Simulation summary

We ran PET-OMAD-S (machine-learned potential) on ordered Sn0.375Si0.125Ge0.5 (No. 215) and found that its transverse speed of sound in a polycrystal is 2.162 km/s and its elastic Debye temperature is 241.2 K.

We ran RPBE on a 2D sheet of TiSnS2Se2 (No. 10) (2-layer-thick film) and found that its density of states at the Fermi level is 0.248 states/eV per atom.

When a Cu dopant on a Zn site (site 2 of 4) in CdZn2S3 (No. 156) (on 1 of 12 sublattice sites) is calculated with GGA-PBE, the substitution energy is 1.80 eV.

We ran HSE06@PBE on the (1 0 0) facet of matlockite (PbFCl) (film thickness 8.0 Å) and found that its electron affinity is 2.50 eV.

We ran GGA-PBE on Rb2CdI3Cl (No. 71) (remark: doubtful: the cell and its end members may not have kept one structure) and found that its energy of mixing from Rb2CdCl4 and Rb2CdI4 in the I4/mmm structure is 0.604 meV/atom.

We ran GGA-PBE on the (11-20) surface of InAl4P2As3 (R3m) (4.0 Å film) (remark: doubtful: it includes the strain energy of another functional's geometry) and found that its surface energy is 0.55 J/m2.

We ran GGA-PBEsol on CuCdHfSnO6 (No. 146) (remark: doubtful: the cell and its end members may not have kept one structure) and found that its energy of mixing from CuCdSn2O6 and CuCdHf2O6 in the R3 structure is 17.76 meV/atom.

When an Al dopant on a Cd site (site 2 of 4) in Cd4ZnS3Se2 (No. 160) (with 8.33% aluminum) is calculated with HSE (remark: doubtful), the net spin moment of the cell is 0.000 μB and the largest spin moment on one atom is 0.000 μB.